1. reaction Al(iPr-amd)Cl2* → AlCl2* + iPr-amd* on Al/Cu-terminated η2-CuAl(001) (axes b < c < a), iPr-amd: N,N'-diisopropylacetamidinate: rev-vdW-DF2 (remark: this method puts whole depositions too far uphill) ΔE of reaction with adsorbates at infinite separation -0.10 eV
2. reaction Ru(Me-amd)* → Ru* + Me-amd* on Al/Ru-terminated RuAl(110), Me-amd: N,N'-dimethylacetamidinate: r2SCAN+rVV10//rev-vdW-DF2 (remark: this method puts whole depositions too far uphill; the slab's lower magnetic state isn't used) ΔE of reaction with adsorbates at infinite separation 0.24 eV
3. α-AlF$_3$(01-12) at its sixfold-coordinated site, ligand transfer F* + SiCl(CH3)3 → Cl* + SiF(CH3)3, which hands Cl to a top Al atom (originally bonded to 6 F), in-plane supercell area: 1.92 nm2: HSE06-D3(BJ)//r2SCAN+rVV10 (remark: not checked against measurements; the product has a lower form) ΔE$_{rxn}$ (separated reactants → separated products) 0.77 eV, energy change on desorption of the gaseous product 1.39 eV
4. CH$_3$CO* → CH$_3$C* + O* on Rh(100): r2SCAN+rVV10//rev-vdW-DF2 (remark: not checked against measurements) ΔE of reaction with adsorbates at infinite separation -0.13 eV
5. HCHO* dissociation to CH$_2$* + O* on the HfN(100) surface exposing both Hf and N: RPBE//rev-vdW-DF2 (remark: not checked against measurements) ΔE of reaction with adsorbates at infinite separation -0.28 eV
6. the reaction NH3* + Cl* → NH2* + HCl* on Al-terminated D023-ZrAl3(110): RPBE//rev-vdW-DF2 (remark: not checked against measurements) ΔE of reaction with adsorbates at infinite separation 0.94 eV
7. reaction MoH2Cp2* + H* → MoHCp2* + H2* on Mo(111): r2SCAN+rVV10//rev-vdW-DF2 (remark: this method puts whole depositions too far uphill; an adsorbate's ring lies on the surface, and has nearly left its metal) ΔE of reaction with adsorbates at infinite separation 1.04 eV
8. OH-passivated Si(111) with one OH per outermost Si atom, etch step (*Si)3Si(OH) + HCl(g) → (*Si)2SiCl(OH) + *SiH (HCl breaking the Si-Si back bond), lateral cell size: 1.15 nm²: RPBE//r2SCAN+rVV10 (remark: not checked against measurements) relative energy of the product (separated reactants = 0) 0.65 eV, product energy relative to the separated reactants at the best site found 0.47 eV
9. reaction Al(dmap)I* → Al(dmap)* + I* on Al-terminated Ni2Al3(10-11), dmap: 1-dimethylamino-2-propoxide: RPBE//rev-vdW-DF2 (remark: this method puts whole depositions too far uphill) ΔE of reaction with adsorbates at infinite separation -0.23 eV
10. surface reaction SiH$_2$I$_2$* → SiHI$_2$* + H* over CoSi(100) (Co/Si termination) at an iPr-amd coverage of 1.3 per nm², 1.56 nm² cell, iPr-amd: N,N'-diisopropylacetamidinate: rev-vdW-DF2 (remark: not checked against measurements; a bond is so stretched that an adsorbate may be little more than its pieces) ΔE of reaction with adsorbates at infinite separation -0.60 eV
11. surface step CHCHCHC* + O* → CCHCHC* + OH* on the (111) face of platinum: r2SCAN+rVV10//rev-vdW-DF2 (remark: not checked against measurements) ΔE of reaction with adsorbates at infinite separation -0.24 eV
12. hydroxylated bixbyite In2O3(111), with 3.4 bridging OH per nm², reaction O-H* + InMe2(dmp) → O-InMe2* + NMe2Pr (first ligand exchange; dmp = 3-dimethylaminopropyl), 1.78 nm² cell: r2SCAN+rVV10 (remark: not checked against measurements) ΔE$_{rxn}$ from the separated reactants to the separated products -0.79 eV, reaction energy ΔE, separated reactants → separated products, at the most favorable site found -1.38 eV, pre-desorption reaction energy, from separated reactants to adsorbed products -1.63 eV, ΔE$_{des}$ of the gaseous product 0.84 eV
13. reaction Ru(PhEt)(chd)* + O* → Ru(chd)* + cyclo[C(CH2CH3)CH(O)CHCHCHCH]* on Ru(10-11), PhEt: ethylbenzene, chd: 1,3-cyclohexadiene: optB88-vdW//rev-vdW-DF2 (remark: this method puts whole depositions too far uphill; an adsorbed state has a lower form, perhaps behind a barrier; an adsorbate's ring lies on the surface, and has nearly left its metal) ΔE of reaction with adsorbates at infinite separation -1.85 eV
14. reaction Cu(P(CH3)3)(Cp)* → Cu(P(CH3)3)* + (Cp)* on Al/Cu-terminated θ-CuAl2(101): RPBE//rev-vdW-DF2 (remark: this method puts whole depositions too far uphill; a bond is so stretched that an adsorbate may be little more than its pieces) ΔE of reaction with adsorbates at infinite separation -0.85 eV
15. Si$_3$H$_8$* → SiH$_3$SiH$_2$SiH$_2$* + H* reaction on dmap-precovered (1.9 dmap/nm²) NiSi(111) with Ni/Si termination, 1.54 nm² cell, dmap: 1-dimethylamino-2-propoxide: RPBE//rev-vdW-DF2 (remark: not checked against measurements; an adsorbed state may be short-lived; it may split as it lands; the layer rearranges into a lower form than its reference; the layer has a lower arrangement that the search missed) ΔE of reaction with adsorbates at infinite separation -1.46 eV
16. HfSiO$_4$ with an amorphous structure, reaction Si-O + NH3 → Si-NH2 + H-O of one molecule with one Si-O bond, 3-bond average, typical sites: r2SCAN on r2SCAN+rVV10 geometries (remark: the same calculation in r2SCAN+rVV10 missed its lab check on reaction energies; a learned potential made the glass; the search is unsure in glasses with a metal; at some sites the attacked bond doesn't fully break; at some sites the search may have missed a lower form) overall reaction energy from the free gas molecule and guest-free glass to the product (negative if downhill) 0.46 eV
17. conversion of the ring species cyclo[C(CH$_2$CH$_3$)CH$_2$CH$_2$CH$_2$CH$_2$]* to cyclo[C(CH$_2$CH$_3$)CH$_2$CH$_2$CH$_2$CH]* with release of H* onto Ir(100): r2SCAN+rVV10//rev-vdW-DF2 (remark: not checked against measurements) ΔE of reaction with adsorbates at infinite separation -0.87 eV
18. clean (010) facet of β-Ga$_2$O$_3$, ligand transfer O* + Hhfac → O-H* + hfac*, which hands hfac to a top Ga atom (originally bonded to 3 O), in-plane supercell area: 1.37 nm2: rev-vdW-DF2//r2SCAN+rVV10 (remark: not checked against measurements; the surface is metastable, as it has a lower form) reaction energy relative to the separated reactants, surface in its most stable configuration found -2.89 eV
19. surface reaction SiH$_4$(ads) + Br(ads) → SiH$_3$(ads) + HBr(ads) on Si-terminated hexagonal MoSi$_2$(10-11): rev-vdW-DF2 (remark: not checked against measurements; the surface itself rearranges) ΔE of reaction with adsorbates at infinite separation 0.60 eV
20. the reaction Mo(NH3)(PF3)3* → Mo(NH2)(PF3)3* + H* on Mo/N-terminated β-Mo2N(001): rev-vdW-DF2 (remark: this method puts whole depositions too far uphill) ΔE of reaction with adsorbates at infinite separation -1.31 eV
21. otherwise H-saturated Si(111), reaction F* + H* → HF(g) (recombinative desorption) at two neighbouring top atoms (Ge-F and Ge-H), 1.15 nm² simulation cell: RPBE//r2SCAN+rVV10 (remark: not checked against measurements; a state with two lone dangling bonds may have a lower, spin-polarized form) ΔE to the non-interacting products (reaction energy) 1.76 eV, reaction energy, final state = products on the surface before desorption 1.48 eV, ΔE$_{des}$ of the gaseous product 0.28 eV
22. H$_2$O* + I* -> HI* + OH* step on the Si-terminated Mo$_5$Si$_3$(110) slab: optB88-vdW//rev-vdW-DF2 (remark: not checked against measurements) ΔE of reaction with adsorbates at infinite separation 0.91 eV
23. As$_2$Se$_3$ with an amorphous structure, reaction As-Se + H2 → As-H + H-Se of one molecule with one As-Se bond, attack on the As of an AsSe3 unit at one 2.67 Å bond chosen for a low saddle point, leaving Se shared by 2 As with a bridging angle of 108°: r2SCAN on r2SCAN+rVV10 geometries (remark: the same calculation in r2SCAN+rVV10 missed its lab check on reaction energies; a learned potential made the glass) overall reaction energy from the free gas molecule and guest-free glass to the product (negative if downhill) 0.71 eV
24. otherwise H-terminated diamond(110), reaction PH2* → PH* + H* (decomposition of an adsorbed fragment; the group's H moves to a surface C atom that is bonded to its site) at two bonded surface atoms (C-PH2 and bare C), computational cell spanning 1.07 nm^2: HSE06-D3(BJ)//r2SCAN+rVV10 (remark: not checked against measurements) ΔE -0.73 eV